{"formula": "α-Al2O3", "sg": "R-3c", "case": "interstitial N, charge +1, spin 1, about C1 symmetry, nucleus: Al with 6 O at 1.79 to 1.99 Å, 2.4 Å from the atom with the most spin", "xc": "hybrid DFT (HSE06)", "remark": "a lower, rearranged state exists; the ground state is unsure; the isotropic part lacks core polarization", "principal ²⁷Al hyperfine coupling of smallest magnitude [MHz]": 8.75, "intermediate-magnitude principal value of the ²⁷Al hyperfine tensor [MHz]": 9.01, "largest-magnitude principal value of the ²⁷Al hyperfine tensor [MHz]": 15.2}
{"formula": "first transition state in the aqueous cleavage of the In-O bond of In(OH)2(H2O)-OZn(OH)(H2O)2 (a cluster model of an oxide of In, Ga, Zn or Sn, such as IGZO or ITO) by HF with H3O⁺", "case": "3 further explicit waters, etchant at 1 mol/L, its parts already together, a path on which the metal first binds the new group; at this point: In-F forms", "xc": "ωB97M-V/SMD//B3LYP-D4", "In–O(leaving group) Wiberg bond index": 0.38, "IAO atomic charge at the In centre [e]": 1.59, "charge of the departing O atom in the intrinsic atomic orbital basis [e]": -0.98, "WBI of the forming In–F bond": 0.11}